Calculated properties

HSE06 on r2SCAN geometries predicts that an H atom (of a hydroxyl; nearest O at 0.968 and 2.02 Å; its O has Ga at 1.87 Å (which has 4 O), Zn at 2.01 Å (5 O)) at interstitial H (charge -1; as a hydroxyl; nearest metals Ga at 2.4 Å, Zn at 2.5 Å, Ga at 2.6 Å, Zn at 2.6 Å and Zn at 3.0 Å) in InGaZnO4 (amorphous, low density, 5.24 g/cm³) (remark: such values missed their lab check, which had only other elements; a learned potential made the glass; metals trap two of the electrons, and in HSE06 such forms are almost never as stable as charge +1; includes a lasting rearrangement of the glass) has a C_Q (e²qQ/h) of ²H of 0.282 MHz and an EFG asymmetry parameter η of 0.06. PBE0-D3(BJ) predicts that gaseous WF6(thf) (thf: tetrahydrofuran) has an electric dipole moment of 6.33 D, a HOMO eigenvalue of -8.86 eV, a calculated HOMO/LUMO gap, ΔE_H-L of 5.50 eV, a zero point energy of 354.8 kJ/mol, a standard-state entropy at 298 K of 481 J/(mol K) and a strongest IR band position (harmonic) of 669 1/cm. rev-vdW-DF2 predicts that the band of the rock of SiH2 bonded to Ge and Si (mixed with the motion of the slab's own bonds; one mode per cell) at the reacting site before the step SiH2* → SiH* + H* (bridging neighbouring atoms of two dimers in one row (Si and Ge)) on otherwise clean Si(001)-2×1 (2.4 nm² cell) (remark: not checked against measurements) has an IR intensity per cell with the field normal to the surface of 0.6 km/mol. PBEsol ΔSCF on r2SCAN+rVV10 geometries predicts that a C atom (in C4H8O; bonded to 3 H and C) of reacted butanal (inserted into a surface Si-N bond) on a-Si3N4 surface at coverages of 4.3 nm⁻² for NH2 and 4.3 nm⁻² for NH (coverage 0.86 per nm²) (remark: its lab check passed, but had no case like this; one small patch, and a learned potential made the glass; the surface is metastable, as it has a lower form; other products may be lower) has a binding energy E_b of the carbon 1s level with respect to the vacuum level of the surface without adsorbates (calibrated to one measured line) of 289.56 eV. PBEsol on r2SCAN+rVV10 geometries predicts that an MFM capacitor at V = 0 (film: Pca21 Hf0.5Zr0.5O2 (001), both electrodes: RuO2 (100) with O termination) (8 cation planes thick, ordered alloy, rutile RuO2 strained to fit the film, abrupt single-domain model, polarization counted from cubic fluorite, polarized from bottom to top, with one O moved from the film's outermost layer into the electrode at the bottom interface, one per 79 Å², neutral cell) (remark: not checked against measurements; includes a change in the film far from the defect; an unfinished lab check has two electrodes in the wrong order; the film became distorted at an interface) has a total-energy change for uptake of that oxygen atom by the electrode of 3.80 eV. r2SCAN-D4//ωB97X-D3(BJ) predicts that the vapor-phase conversion of Ti(CH3)Cl3 and Si2H6 into TiHCl3 and CH3SiH2SiH3 by exchange of ligands (remark: not checked against measurements) has an enthalpy change of the reaction at 298 K of 27.3 kJ/mol. transition-state theory on rev-vdW-DF2//r2SCAN+rVV10 gives the reaction O-H* + RuO4 → O-RuO3(OH)* at a full inhibitor layer of (dimethylamino)trimethylsilane (bound by SiMe3(NMe2) + H* → SiC3H9* + C2H7N; 2.8 per nm²) on amorphous SiO2 with 4.1×10¹⁴ OH/cm² (1.45 nm² cell, gas at 10 Pa) (remark: not checked against measurements; one patch of a glass that a learned potential made; the product can fall back, so it assumes a further step that takes 1 s; the slab has a lower form; with estimated vibrations) a log10(net TOF / s⁻¹) at 150 °C, without competing reactions of -30.8, a log10(net TOF / s⁻¹) at 250 °C, without competing reactions of -27.3 and a log10(net TOF / s⁻¹) at 350 °C, without competing reactions of -24.8. r²SCAN predicts that an interstitial O2 molecule in amorphous In-Zn oxide (In:Zn = 1:3) (at a site beside a void where it rests at charge 0 as a triplet O2 molecule, with O bonded to no metal, and O bonded to no metal) (remark: a learned potential made the glass; not checked against measurements, and a related check on crystals missed; one site in one model; in a larger cell the conduction band may take its electrons) has an effective correlation energy U of -0.16 eV. r2SCAN + T-matrix and Boltzmann transport gives the P_O defect in α-alumina in #167 (charge +5, P relaxed off the site, like an interstitial beside a vacancy, no free-carrier scattering, 1e20 defects/cm³, averaged over directions) (remark: this method missed its lab check on dopants that give free carriers; the defect's scattering is probably a little low) a κ_lat at room temperature with the defect modeled as a pure force-constant perturbation of 24.6 W m-1 K-1. r2SCAN+rVV10 predicts that a coherently strained Pd monolayer on Cu(100) (remark: the added element's arrangement is assumed) has a workfunction of 5.12 eV. a mean-field microkinetic model on r2SCAN+rVV10//rev-vdW-DF2 (worse than guessing on published processes) predicts that thermal atomic layer deposition of Mo on Mo(110) from Mo(CH2CHCH2)4 and H2, with Mo(CH2CHCH2)4 dosed first (doses: 10 Pa for 2 s then 100 Pa for 10 s, with 5 s purges) (remark: this model missed its lab check; the precursor already loosens a ligand as it lands; the model has no sink for the precursor's carbon, so any that stays limits growth; no growth of Mo, with solid MoC favoured; that may be false, as this functional puts deposition too far uphill; not yet steady) has a net Mo gain per ALD cycle at a substrate temperature of 100 °C of 0.0088 atoms/nm². HSE06 predicts that interstitial Au in ZrO2 in Pca21 (remark: the guest may have taken a host atom's site; this charge state isn't settled) has a shortest Au–O separation, defect charge -2 of 2.45 Å. r2SCAN+rVV10 gives (2,4-dimethylpentadienyl)(ethylcyclopentadienyl)ruthenium adsorbed on bare TiN(100) (coverage 0.86 per nm², intact) a surface preparation energy (distortion to the adsorption geometry) of 0.03 eV, a molecular deformation energy on adsorption of 0.02 eV, an interaction energy between the distorted adsorbate and distorted surface of -1.11 eV and an adsorption energy contribution from nonlocal vdW correlation of -0.72 eV. rev-vdW-DF2 gives NH adlayer on the Al/Ir-terminated IrAl(110) surface (1.02 nm² cell) (remark: not checked against measurements) an E_f per adsorbate at 1.0 nm⁻² (average, referenced to NH3(g) and H2(g)) of -0.12 eV, an E_f per adsorbate at 3.9 nm⁻² (average, referenced to NH3(g) and H2(g)) of -0.13 eV, an E_f per adsorbate at 5.9 nm⁻² (average, referenced to NH3(g) and H2(g)) of -0.14 eV and an E_f per adsorbate at 7.8 nm⁻² (average, referenced to NH3(g) and H2(g)) of -0.10 eV. r2SCAN+rVV10 predicts that anatase TiO2 co-doped with 1 Ga substituting for Ti and 1 interstitial Li per 8 formula units (lowest arrangement found, stress-free, space group P222) (remark: not checked against measurements) has a lattice constant along the shortest axis of 3.801 Å, a middle value of the three lattice constants of 3.801 Å, a longest cell parameter of 9.477 Å, a volume per formula unit of 34.23 Å³ and a maximum ionic displacement relative to the ideal sites of 0.06 Å. harmonic transition-state theory on r2SCAN+rVV10//rev-vdW-DF2 predicts that the loss of one Cl atom from adsorbed RuCl(CO)3 to the Ru(0001) surface, leaving Ru(CO)3* and Cl* (remark: the same calculation in rev-vdW-DF2 missed its lab check on barriers) has a decadic logarithm of the forward rate coefficient in s⁻¹ at 200 °C of 12.3, a decadic logarithm of the forward rate coefficient in s⁻¹ at 300 °C of 12.3, a decadic logarithm of the forward rate coefficient in s⁻¹ at 400 °C of 12.3 and a log10 of the reverse rate constant in s⁻¹ at 300 °C, per site at unit coverages of 10.8. HSE06-D3(BJ)//r2SCAN+rVV10 predicts that the reaction H* + H* → H2(g) (recombinative desorption) at neighbouring atoms of two dimers in one row (Si-H and Si-H) on otherwise clean Si(001)-2×1 with one Sb atom in the nearest like top site not bonded to the site (2.36 nm² cell) (remark: r2SCAN+rVV10 missed its lab check on barriers; a bare dimer is flat rather than buckled in some state) has a ΔE‡ of 2.25 eV and a reverse barrier from the adsorbed products of 0.13 eV. PBEsol gives polar orthorhombic (Pca21) ZrO2 with Al on 6.25% of the cation sites and compensating vacancies on 1.56% of the O sites ((111) film at +2% biaxial strain, one quasi-random Zr30Al2O63 cell) (remark: not checked against measurements) an orientationally averaged static dielectric constant, clamped cell of 31.2, a static relative permittivity ε_r along the film normal at constant strain of 32.7, an average high-frequency dielectric constant ε_∞ of 5.36, a static dielectric constant for E ∥ a (long axis), clamped cell of 22.7, an ε_22(0), electronic plus ionic, at fixed strain of 32.0 and a κ along the polar axis c (static, fixed strain) of 38.9. ωB97X-D3(BJ) gives gaseous MoCl4(OMe)⁻ (triplet, anion of: tetrachloro(methoxo)molybdenum) a shortest Mo–Cl bond length (central atom to ligand) of 2.294 Å, a longest Mo–Cl distance from the central atom to a ligand of 2.412 Å, a Mo-O internuclear distance of 1.849 Å, a smallest ∠(Cl–Mo–Cl) of 89 degrees, a max. bond angle Cl-Mo-Cl of 179 degrees and a smallest chlorine–molybdenum–oxygen angle of 90 degrees. transition-state theory on optB88-vdW//r2SCAN+rVV10 predicts that MoOCl4 adsorbed on a full inhibitor layer of (dimethylamino)trimethylsilane (bound by SiMe3(NMe2) → SiC5H14N* + ½ H2; 2.0 per nm²), less one molecule per cell, on clean W(110) (1.48 nm² cell) (remark: not checked against measurements; with estimated vibrations) has an Arrhenius activation energy of molecular desorption at 400 °C of 5.26 eV, a log10 k_des (k_des in s⁻¹) for desorption of the intact molecule at 250 °C of -32.7, a log10 k_des (k_des in s⁻¹) for desorption of the intact molecule at 400 °C of -21.4 and a log10 k_des (k_des in s⁻¹) for desorption of the intact molecule at 550 °C of -14.2. ωB97X-D3(BJ) gives gaseous ZnCl2(py)⁺ (doublet, cation of: dichloro(pyridine)zinc) a zero-point energy correction of 2.566 eV. r2SCAN+rVV10 gives wurtzite Al0.83Sc0.17N with Ga on 8.33% of the cation sites (stress-free, one quasi-random Al36Sc8Ga4N48 cell, single domain) (remark: not checked against measurements) an e33 of 1.87 C m⁻², an e31 of -0.67 C m⁻², an e15 of -0.29 C m⁻² and a clamped-film piezoelectric coefficient e31,f of -1.46 C m⁻². r2SCAN+rVV10 predicts that the reaction O-MoCl4* + H2O → O-MoCl3(OH)* + HCl (co-reactant's ligand exchange; following O-H* + MoCl5 → O-MoCl4* + HCl; the grafted Mo is bonded to two O of the surface) on hydroxylated m-HfO2(-111) with 2.3 terminal and 2.3 bridging OH groups per nm² (1.31 nm² cell) has a ZPE correction to the activation barrier, relative to the adsorbed state of -0.04 eV, a ZPE correction to the transition state energy, referenced to the separated reactants of 0.07 eV, a zero-point correction to E_ads before reaction of 0.10 eV and a ZPE correction to the reaction energy, separated reactants → separated products of -0.07 eV. r2SCAN+rVV10 predicts that layered hexagonal Al0.67Sc0.33N (layers constrained to be planar) co-doped with 4.17% Ca on the cation sublattice and 4.17% O on the anion sublattice (stress-free, one quasi-random Al30Sc16Ca2N46O2 cell) has a crystal volume per cation-sublattice site of 22.32 Å³ and a c/a of 1.259.